Calculated properties

Compound & Space group & Theory & Result & measured \\
\hline
Li$_{3}$CuS$_{8}$ & #148 & r2SCAN meta-GGA & smallest eigenvalue of the plasma frequency tensor 3.24 eV; middle principal plasma frequency normalised by the highest 1; solar absorptance α$_{s}$ (flat surface) 55 %; light transmittance τ$_{v}$ of a layer of thickness 10 nm under daylight illumination 88 %; plasmonic figure of merit −ε′/ε″ at 633 nm 0.00; reflectance R at λ = 633 nm 7 % & - \\
SrB$_{2}$O$_{4}$ & #14 & r2SCAN meta-GGA & formation energy per atom -2.92 eV/atom & - \\
Te3Se3 & R3 & HSE06 with spin-orbit coupling & calculated energy band gap 1.38 eV & Se0.5Te0.5 (alloy, P3121): optical gap = 0.75 eV (approximate, nominal composition, optical absorption) \\
La$_{7}$BiP$_{3}$S$_{3}$ & #146 & r2SCAN meta-GGA & formation energy per atom -2.02 eV/atom & - \\
Cs$_{2}$SrSiS$_{4}$ & #14 & r2SCAN meta-GGA & theoretical density 3.52 g/cm^3; formation energy ΔE$_{cp}$ relative to the most competing phases 0 meV/atom; cohesive energy per atom 4.08 eV/atom & - \\
BeGeN2 & Pna21 & r2SCAN+rVV10 & theoretical density 4.98 g/cm^3; formation energy ΔE$_{cp}$ relative to the most competing phases -172 meV/atom; cohesive energy per atom 5.21 eV/atom & - \\
Au2HgAsP & Cmc21 & r2SCAN+rVV10 & mean atomic volume 22.3 Å3/atom & - \\
Cu2BeGeSe4 & I-42m & HSE06 hybrid DFT & calculated energy band gap 0.71 eV & - \\